Computed values

compound & symmetry & theory & remark & calculated energy band gap [eV] & expt. \\
\hline
KCuPdSe5 & P21/m & HSE06 & - & 1.80 & - \\
CeSiO & R-3m & r2SCAN & - & 0.00 & - \\
AgCdGaTe3 & C2221 & HSE06 & - & 1.23 & - \\
orthorhombic Cs1 Dy1 Hg1 Te3 & No. 63 & HSE06 & 4f levels left out & 1.71 & - \\
rhombohedral As4 Cd1 Ga4 Se1 & No. 160 & DD-r²SCANH with spin-orbit coupling & - & 1.05 & - \\
α-AgVO$_3$ & No. 15 & DD-RSH-CAM with spin-orbit coupling & - & 4.44 & - \\
RhB26N27 & Cm & HSE06 & - & 3.28 & - \\
triclinic Cd8 Hg3 Mg1 S12 & No. 1 & HSEsol & - & 1.71 & - \\
tetragonal K3 O8 Ta1 & No. 121 & HSE06 & - & 5.53 & - \\
La2ZrO5 & C2/c & HSE06 & - & 4.77 & - \\
tetragonal Ca1 Ni1 Si1 & No. 129 & r2SCAN & - & 0.00 & - \\
orthorhombic Al1 Be2 N1 O2 & No. 36 & HSE06 & - & 7.00 & - \\
Y2PtSn & P21/m & r2SCAN & - & 0.00 & - \\
double perovskite Ba$_2$YSbO$_6$ & No. 225 & HSE06 & - & 5.69 & - \\
monoclinic Bi7 Lu8 O32 Sb1 & No. 5 & r²SCANh & - & 2.10 & - \\
orthorhombic Bi1 Na2 & No. 71 & r2SCAN & - & 0.00 & - \\
Na2BaHg2O4 & P4/nbm & HSE06 & - & 3.18 & - \\
CuAu-ordered Ga$_{0.5}$Al$_{0.5}$As & - & HSE06 & - & 1.88 & - \\
rhombohedral Bi1 S3 Sc1 & No. 161 & HSE06 with spin-orbit coupling & - & 1.61 & - \\
orthorhombic C1 V3 & No. 20 & r2SCAN & - & 0.00 & - \\
SrCuF4 & I4/mcm & HSE06 & - & 5.54 & - \\
rhombohedral Lu1 O2 Rb1 & No. 166 & HSE06 & - & 5.03 & - \\
monoclinic K2 S7 Sb4 & No. 15 & an optimally tuned hybrid with spin-orbit coupling & - & 2.36 & - \\
Ba3Sc2O6 & I4/mmm & HSE06 & - & 3.45 & - \\
tetragonal C2 Hf1 Nb1 & No. 123 & r2SCAN & - & 0.00 & - \\
ZnTa2O6 & Pbcn & HSE06 & - & 5.47 & band gap 4.36 eV \\
cubic La31 Ti1 & No. 221 & r2SCAN & - & 0.00 & - \\
ScInS3 & P-1 & HSE06 & - & 2.14 & - \\
monoclinic Ir1 Pb8 Sn7 Te16 & No. 8 & r²SCAN+rVV10 & - & 0.00 & - \\
hexagonal Ba1 O4 Sn3 & No. 190 & DD-RSH-CAM with spin-orbit coupling & - & 2.96 & - \\
LiMnI3 & C2/m & HSE06 & - & 4.20 & - \\
monoclinic Bi1 F4 Tl1 & No. 11 & r²SCAN+rVV10 & - & 4.06 & - \\